When Li4Ni3AlO8 (space group C2/m, monoclinic) is calculated with r²SCAN, the energy of formation is -1.90 eV per atom.
When Ag2CoCl4 (space group I-42m, tetragonal) is calculated with r2SCAN+U, the energy of formation is -0.78 eV per atom.
We ran GGA-PBE on V2CP MAX phase and found that its energy of formation is -0.71 eV per atom.
When KMgAlP2 (space group C2/m, monoclinic) is calculated with LAK, the energy of formation is -0.77 eV per atom.
We ran r²SCAN on B2 HfN and found that its energy of formation is -0.86 eV per atom. Measurements on HfN (B1, Fm-3m) find a formation enthalpy of -88.2 kcal/mol, or -1.91 eV/atom (298 K).
When GdPdCd (space group P-62m, hexagonal) is calculated with GGA-PBE, the energy of formation is -0.69 eV per atom.
We ran r2SCAN+rVV10 on Sr2Mn2SbAs3 (space group Pmn21) and found that its energy of formation is -0.92 eV per atom.
We ran r²SCAN on NiRuSb6 (space group C2/m, monoclinic) and found that its energy of formation is -0.21 eV per atom.